First-principles data

| Formula | Case | Theory | Remark | Result |
|---|---|---|---|---|
| near-interfacial oxygen vacancy in the HfSiO4/Si(001) system | 0.8 Å into the amorphous HfSiO4 from interface 1, the upper (001) face of Si against HfSiO4, at a site bonded to 2 Si, Fermi level at the VBM of Si, against O2 molecules | DFT (r2SCAN) | one site in one model; a nearby site is lower; a lower state of another sort isn't counted; a lower structure may be missing; not checked against measurements | formation energy for a defect charge of +2 6.44 eV |
| amorphous In-Ga-Zn-O (In:Ga:Zn = 1:1:4) | H atom (neighbours Zn at 1.67 Å (which has 3 O), In at 1.97 Å (6 O); nearest O at 2.64 and 2.68 Å) at interstitial H (charge -1; as H on metal; nearest metals Zn at 1.7 Å, In at 2.0 Å, Zn at 2.8 Å, In at 3.3 Å and Zn at 3.4 Å) | HSE06 on r2SCAN geometries | such values missed their lab check, which had only other elements; a learned potential made the glass; usually not the lowest form at this charge | C_Q (e²qQ/h) of ²H 0.067 MHz; asymmetry ηQ of the quadrupole coupling tensor 0.15 |